Within transition-state theory on rev-vdW-DF2//r²SCAN+rVV10, Hf(NO3)4 adsorbed on a full inhibitor layer of acetic acid (bound by AcOH + NH2* → C2H3O2* + NH3; 4.3 per nm²) on NH₂/NH-terminated amorphous Si₃N₄ (4.3 NH₂/nm², 4.3 NH/nm²) (1.16 nm² of surface per supercell) (remark: not checked against measurements; one patch of a glass that a learned potential made; the slab has a lower form; with estimated vibrations) is found to have an Arrhenius activation energy Ea,des for desorption of the intact molecule, T = 250 °C of 1.02 eV, a base-10 logarithm of the rate constant for desorption of the intact molecule in s⁻¹ at 150 °C of 8.4, a base-10 logarithm of the rate constant for desorption of the intact molecule in s⁻¹ at 250 °C of 10.7 and a base-10 logarithm of the rate constant for desorption of the intact molecule in s⁻¹ at 350 °C of 12.3.
Within harmonic transition-state theory on RPBE//rev-vdW-DF2, CHCHC(CCH)CHC(ads) → CHCC(CH)CHC(ads) + CH(ads) on Ru(101̄5) is found to have a log10 of the forward rate constant in s⁻¹ at 200 °C of 0.8, a log10 of the forward rate constant in s⁻¹ at 300 °C of 3.0, a log10 of the forward rate constant in s⁻¹ at 400 °C of 4.6 and a log10 of the reverse reaction rate per site in s⁻¹ at unit coverages and 300 °C of 2.5.
gaseous Sb(NMe2)3 (name: tris(dimethylamido)antimony) was studied in ωB97M-V//ωB97X-D3(BJ) (remark: the ion is at best metastable), where its Sb 5p contribution to the orbital occupied by the extra electron at the optimized anion geometry equals 62 %, its N 2p contribution to the orbital occupied by the extra electron at the optimized anion geometry equals 24 %, its share of the attached electron's orbital in the relaxed anion not accounted for by the isolated atoms' occupied shells equals 5 % and its r_rms of the extra electron's orbital in the relaxed anion equals 2.3 Å.
Within DFT-r2SCAN, titanium disilicide (TiSi₂) [Fddd] (C54 structure, axes b < a < c, in compression along [010], other stresses relaxed) is found to have a strain perpendicular to both the compression axis and [100] at 0.8% axial shortening of 0.1 %, a strain perpendicular to both the compression axis and [100] at 2% axial shortening of 0.4 %, a strain perpendicular to both the compression axis and [100] at 4% axial shortening of 0.8 %, a strain perpendicular to both the compression axis and [100] at 6% axial shortening of 1.2 %, a strain perpendicular to both the compression axis and [100] at 8% axial shortening of 1.7 % and a strain perpendicular to both the compression axis and [100] at 10% axial shortening of 2.3 %.
An O atom (bonded to 2 In and 1 Ga at 1.86 to 2.15 Å) in amorphous In-Ga oxide (In:Ga = 1:2) (defect-free, quenched sample 2) was studied in r²SCAN with semicore states (remark: such values missed their lab check; a learned potential made the glass), where its ¹⁷O quadrupolar coupling constant C_Q equals 4.30 MHz.
Within DFT-PBEsol, an individual Ir atom on the (211) surface of W is found to have a distance to the closest W atom at the transition state for the easiest surface hop of 2.50 Å, a saddle-point height over the outermost atom of the clean surface, lowest-energy hopping path of 1.23 Å, a net atomic charge from Bader analysis at the saddle of the easiest hop of -0.83 e and an absolute Hirshfeld spin moment of the adatom at the saddle point of the easiest hop of 0.00 Bohr magnetons.
Within HSE06 on r²SCAN geometries, an O atom (bonded to 4 Zn; 2.54 Å from the defect) at an O vacancy holding one H (charge -1; as H on metal; the missing O was bonded to 4 Zn; nearest metals Zn at 1.3 Å, Zn at 1.7 Å, Zn at 1.7 Å, Zn at 2.8 Å and In at 3.3 Å) in amorphous In-Zn-O with In:Zn = 1:3 (remark: such values missed their lab check; a learned potential made the glass; it may ionize in a larger cell; metals trap two of the electrons, and in HSE06 such forms are almost never as stable as charge +1; includes a lasting rearrangement of the glass) is found to have a ¹⁷O quadrupolar coupling constant C_Q of -1.73 MHz.
Within PBE0-D3(BJ)//ωB97X-D3(BJ), gaseous SrI (name: strontium monoiodide) (remark: not checked against measurements; the neutral has a lower form; probably a little low, as the bonds to iodine come out too short) is found to have an electron affinity (vertical) of 1.11 eV.